NaY2Te4 (space group R-3m) was studied in r2SCAN+rVV10, where its total magnetic moment per atom equals 0.0 μ_B/atom.
Be11GeSe12 (space group P-31m) was studied in r2SCAN (remark: the magnetic order is undecided), where its total magnetic moment per atom equals 0.0 μ_B/atom.
Li4YbMg4 (space group I4/mmm) was studied in r2SCAN, where its total magnetic moment per atom equals 0.0 μ_B/atom.
Y4Rh3 (space group I-43d) was studied in r2SCAN, where its total magnetic moment per atom equals 0.0 μ_B/atom.
Within r2SCAN+U+rVV10, CuSi2O5 (space group C2/m) (remark: the magnetic order is undecided) is found to have a total magnetic moment per atom of 0.1 μ_B/atom.
Sr3PbSe4 (space group P4/nmm) was studied in r2SCAN+rVV10, where its total magnetic moment per atom equals 0.0 μ_B/atom.
Within r2SCAN, MgPd2Ga (space group I4/mmm) is found to have a total magnetic moment per atom of 0.0 μ_B/atom.
Within r2SCAN, NiRh2Bi6 (space group Cm) is found to have a total magnetic moment per atom of 0.0 μ_B/atom.